DFT results

| Compound | System | Method | Remark | Minimax barrier for long-range diffusion starting at the lowest-energy site, charge state +1 [eV] |
|---|---|---|---|---|
| interstitial H in a-InGaZnO₄ at a reduced density of 5.24 g/cm³ | 168-atom sample no. 1 | DD-PBE0 | a learned potential made the glass; the activation energy is too high, to judge by measurements | 1.23 |